DFT results

Q: What does BEEF-vdW give for PtGe2 (Fm-3m) (remark: without LO-TO splitting)?
A: The highest-frequency Γ mode without LO–TO splitting is 151 cm⁻¹.

Task: estimate the HSE03 result for WRu2Ni (P4/mmm).
Answer: volume 13.1 Å³ per atom

Task: estimate the PET-OMAD-S (machine-learned potential) result for BaCaGaPd (R3m, no. 160).
Answer: min. optical phonon freq. at Γ (imag. as negative) 55.80 cm⁻¹

Q: What does PBEsol give for Cd2Zn2S3Se (R3m)?
A: The elastic modulus C$_{13}$ is 44.27 GPa, the elastic modulus C$_{33}$ is 116.2 GPa, the elastic modulus C$_{44}$ is 19.28 GPa, the Hill-averaged Poisson ratio is 0.344, the polycrystalline P-wave velocity is 4.433 km/s and the isotropic aggregate V$_{S}$ is 2.162 km/s.

In the lab, Cu3Si (phase not stated) shows a formation enthalpy of -13.6 kJ/mol, or -0.0352 eV/atom.
Q: What does PBEsol give for tricopper silicide (Pmmm, no. 47)?
A: The ΔE$_{f}$ is -0.04 eV/atom.

Q: What does HSE06+D3(BJ) give for Zr3SSe5 (P3m1) (-1% biaxial strain in the (0001) plane)?
A: The calculated minimum direct band gap is 1.539 eV, the E(ε) − E(0) is 2.279 meV atom⁻¹ and the direction-averaged in-plane stress σ$_{ip}$ (positive for tension) is -1.598 GPa.

Q: What does r2SCAN+D3(BJ)-ATM give for Ba$_{2}$Br$_{2}$O$_{2}$Zn (C2/m, no. 12) (with the lattice vectors of Sr$_{2}$ZnO$_{2}$Br$_{2}$)?
A: The min. optical phonon freq. at Γ (imag. as negative) is 76.62 cm⁻¹, the mean clamped-ion dielectric constant is 3.866 and the n$_{∞}$ (orientational average) is 1.966.

Q: What does PBEsol give for elpasolite AlH$_{6}$K$_{2}$Li ((001) plane strained biaxially by +0.8%)?
A: The volume is 11.6 Å³ per atom.

Task: estimate the PET-OMat-S (machine-learned potential) result for Al$_{3}$GeMn$_{4}$ (P4/mmm, no. 123) (remark: doubtful: it relaxed to a cell whose proportions differ from the given one's by over 8%).
Answer: elastic modulus C$_{11}$ 147.0 GPa, elastic modulus C$_{12}$ 153.6 GPa, elastic modulus C$_{13}$ 128.3 GPa, elastic modulus C$_{33}$ 207.8 GPa and elastic modulus C$_{44}$ 84.62 GPa

Task: estimate the PBEsol result for Ca$_{9}$SeTe$_{2}$ (C2/m, no. 12) (remark: without LO-TO splitting).
Answer: highest-frequency Γ mode without LO–TO splitting 191 cm⁻¹

Task: estimate the r²SCAN result for HgMgS$_{3}$Zn (P3m1, no. 156).
Answer: hole effective mass m$_{h}$* harmonically averaged over directions 0.446 mₑ

Q: What does HSE06 give for IrMoTaTi (F$\bar{4}$3m, no. 216) (remark: doubtful: it includes the strain energy of another functional's geometry)?
A: The ΔE$_{f}$ is -0.73 eV/atom.